First-principles data

silyl-transfer reaction TaF$_{5}$ + SiH$_{2}$Cl$_{2}$ → Ta(SiHCl$_{2}$)F$_{4}$ + HF in the gas phase by transition-state theory with Eckart tunneling on PW6B95-D3(BJ)//ωB97X-D3(BJ) (remark: not checked against measurements) => log₁₀ of the second-order rate constant (cm³ molecule⁻¹ s⁻¹) in the infinite-pressure limit at 100 °C -38.0, log₁₀ of the second-order rate constant (cm³ molecule⁻¹ s⁻¹) in the infinite-pressure limit at 200 °C -33.0, log₁₀ of the second-order rate constant (cm³ molecule⁻¹ s⁻¹) in the infinite-pressure limit at 300 °C -29.7, log₁₀ of the second-order rate constant (cm³ molecule⁻¹ s⁻¹) in the infinite-pressure limit at 400 °C -27.4
gas-phase reaction Al(CH3CH(CH3)O)(CH3)2 + Si(OH)(CH3)(OSiH3)2 → Al(OSi(CH3)(OSiH3)2)(CH3CH(CH3)O)(CH3) + CH4, second reactant: a molecular model of a silanol beside a methyl; surface modeled: a low-k organosilicate by transition-state theory with Eckart tunneling on PW6B95-D3(BJ)//ωB97X-D3(BJ) (remark: not checked against measurements; overstated, as the saddle lies below the reactants) => log₁₀ of the second-order rate constant (cm³ molecule⁻¹ s⁻¹) in the infinite-pressure limit at 100 °C -12.8, log₁₀ of the second-order rate constant (cm³ molecule⁻¹ s⁻¹) in the infinite-pressure limit at 200 °C -14.0, log₁₀ of the second-order rate constant (cm³ molecule⁻¹ s⁻¹) in the infinite-pressure limit at 300 °C -14.7, log₁₀ of the second-order rate constant (cm³ molecule⁻¹ s⁻¹) in the infinite-pressure limit at 400 °C -15.2
silyl-transfer reaction ZnCl$_{2}$ + Si$_{2}$H$_{6}$ → Zn(SiH$_{3}$)Cl + SiH$_{3}$Cl in the gas phase by transition-state theory with Eckart tunneling on CCSD(T)//ωB97X-D3(BJ) (remark: not checked against measurements; its basis overbinds saddles with such heavy atoms, so the barrier is probably too low) => log₁₀ of the second-order rate constant (cm³ molecule⁻¹ s⁻¹) in the infinite-pressure limit at 100 °C -30.9, log₁₀ of the second-order rate constant (cm³ molecule⁻¹ s⁻¹) in the infinite-pressure limit at 200 °C -27.2, log₁₀ of the second-order rate constant (cm³ molecule⁻¹ s⁻¹) in the infinite-pressure limit at 300 °C -24.7, log₁₀ of the second-order rate constant (cm³ molecule⁻¹ s⁻¹) in the infinite-pressure limit at 400 °C -22.9
gas-phase conversion of RuOF$_{4}$ to RuO(NH$_{2}$NH)F$_{3}$ via protonolysis by N$_{2}$H$_{4}$ with release of HF by transition-state theory with Eckart tunneling on r²SCAN-D4//ωB97X-D3(BJ) (remark: the same calculation in ωB97M-V missed its lab check on rates; in ωB97M-V at 300 °C it's limited by collisions, so only an upper bound; overstated, as the saddle lies below the reactants) => log₁₀ of the second-order rate constant (cm³ molecule⁻¹ s⁻¹) in the infinite-pressure limit at 100 °C -9.4, log₁₀ of the second-order rate constant (cm³ molecule⁻¹ s⁻¹) in the infinite-pressure limit at 200 °C -9.3, log₁₀ of the second-order rate constant (cm³ molecule⁻¹ s⁻¹) in the infinite-pressure limit at 300 °C -9.3, log₁₀ of the second-order rate constant (cm³ molecule⁻¹ s⁻¹) in the infinite-pressure limit at 400 °C -9.3
gas-phase abstraction Rh(MeCp)(chd) + H → Rh(cyclo[C(CH2)CHCHCHCH])(chd) + H2, chd: 1,3-cyclohexadiene by transition-state theory with Eckart tunneling on r²SCAN-D4//ωB97X-D3(BJ) (remark: not checked against measurements) => log₁₀ of the second-order rate constant (cm³ molecule⁻¹ s⁻¹) in the infinite-pressure limit at 100 °C -11.2, log₁₀ of the second-order rate constant (cm³ molecule⁻¹ s⁻¹) in the infinite-pressure limit at 200 °C -11.2, log₁₀ of the second-order rate constant (cm³ molecule⁻¹ s⁻¹) in the infinite-pressure limit at 300 °C -11.1, log₁₀ of the second-order rate constant (cm³ molecule⁻¹ s⁻¹) in the infinite-pressure limit at 400 °C -11.1
abstraction Al(CH$_{3}$)$_{2}$Cl(g) + CH$_{3}$(g) → Al(CH$_{2}$)(CH$_{3}$)Cl(g) + CH$_{4}$(g) by transition-state theory with Eckart tunneling on CCSD(T)//ωB97X-D3(BJ) (remark: this method's rates of abstraction were about tenfold off measurements) => log₁₀ of the second-order rate constant (cm³ molecule⁻¹ s⁻¹) in the infinite-pressure limit at 100 °C -18.9, log₁₀ of the second-order rate constant (cm³ molecule⁻¹ s⁻¹) in the infinite-pressure limit at 200 °C -17.8, log₁₀ of the second-order rate constant (cm³ molecule⁻¹ s⁻¹) in the infinite-pressure limit at 300 °C -17.0, log₁₀ of the second-order rate constant (cm³ molecule⁻¹ s⁻¹) in the infinite-pressure limit at 400 °C -16.3
gas-phase reaction CH3CH2SH + SiF(OSiH3)3 → HF + Si(OSiH3)3(SCH2CH3), second reactant: a molecular model of a fluoride; surface modeled: silica by transition-state theory with Eckart tunneling on ωB97M-V//ωB97X-D3(BJ) (remark: not checked against measurements) => log₁₀ of the second-order rate constant (cm³ molecule⁻¹ s⁻¹) in the infinite-pressure limit at 100 °C -38.8, log₁₀ of the second-order rate constant (cm³ molecule⁻¹ s⁻¹) in the infinite-pressure limit at 200 °C -34.1, log₁₀ of the second-order rate constant (cm³ molecule⁻¹ s⁻¹) in the infinite-pressure limit at 300 °C -31.0, log₁₀ of the second-order rate constant (cm³ molecule⁻¹ s⁻¹) in the infinite-pressure limit at 400 °C -28.7
the gas-phase abstraction IrCl(CO)3 + H → Ir(CO)3 + HCl by transition-state theory with Eckart tunneling on PBE0-D3(BJ)//ωB97X-D3(BJ) (remark: not checked against measurements; overstated, as the saddle lies below the reactants; strong spin-orbit coupling is left out) => log₁₀ of the second-order rate constant (cm³ molecule⁻¹ s⁻¹) in the infinite-pressure limit at 100 °C -8.7, log₁₀ of the second-order rate constant (cm³ molecule⁻¹ s⁻¹) in the infinite-pressure limit at 200 °C -8.6, log₁₀ of the second-order rate constant (cm³ molecule⁻¹ s⁻¹) in the infinite-pressure limit at 300 °C -8.6, log₁₀ of the second-order rate constant (cm³ molecule⁻¹ s⁻¹) in the infinite-pressure limit at 400 °C -8.6